Computed values

Hf2N2S (Immm), interstitial S by r²SCAN with HSE06 band edges (remark: further charges may be stable) => ZPL position for hole capture by a center of charge -2 1.68 eV, lattice reorganization energy λ (h⁺ capture, initial q = -2) 1.20 eV